Simulation summary

Within r²SCAN+rVV10, OsSSb (Pbca, no. 61) is found to have a B_0 of 170 GPa.
Within r²SCAN, against HSE06's band edges, interstitial F in La2MoO6 (I41/acd) is found to have a donor ionization energy ΔE_D from the conduction band edge of 2.05 eV, a deepest defect transition level, from the nearer of the VBM and CBM of 1.95 eV and an acceptor charge transition level referenced to the VBM of 1.95 eV.
GaGdIn6Se20 (001) (P1, no. 1) was studied in r²SCAN+rVV10, where its γ_surf equals 0.22 J m⁻².
Within DFT (r2SCAN), As6HfO24Sc4Zn (Imm2, no. 44) is found to have a calculated density of 5.05 g cm⁻³, a ΔE vs. competing phases of 18 meV atom⁻¹ and an atomisation energy per atom of 5.34 eV atom⁻¹.
CuO6PdV (P-42_1m, no. 113) was studied in DFT (r2SCAN), where its calculated energy band gap equals 0.00 eV.
Within DFT (r2SCAN), CuGaGeTi (111) (Pmmm, no. 47) is found to have a γ_surf of 1.09 J m⁻².
FeNi2Te (Amm2) was studied in DFT (r2SCAN) (remark: the magnetic order is undecided), where its highest magnetic moment on any atom equals 3.12 μ_B, its J_s equals 0.63 T, its absolute spin polarisation at the Fermi level equals 5 % and its energy by which FM order is favored over the best competing order equals 1 meV per magnetic atom.
Hf3TiGe7TcF32 (Cm) was studied in r²SCAN+rVV10, where its E_form equals -2.93 eV atom⁻¹.